HSE06-D3(BJ) on r²SCAN+rVV10 geometries run on monolayer GaS on a polar monolayer of CuInP2S6, √3×√3 on 1×1 cells, rotated by 30°, the polar layer strained to fit, the polar layer's dipole towards GaS, which lies on its side with the Cu (remark: not checked against measurements) finished: electrostatic potential step (vacuum above minus below) = 0.584 V
HSE06-D3(BJ) on r²SCAN+rVV10 geometries run on monolayer WS2 on a polar monolayer of CuInP2S6, 2×2 on 1×1 cells, the polar layer strained to fit, the polar layer's dipole towards WS2, which lies on its side with the Cu (remark: not checked against measurements) finished: electrostatic potential step (vacuum above minus below) = 0.524 V